crystal; space group; functional; largest atomic moment [μB]; magnetisation [T]; size of the spin polarisation at Fermi level [%]
LaSrN₂; C2/m; r²SCAN; 0.08; 0.00; 99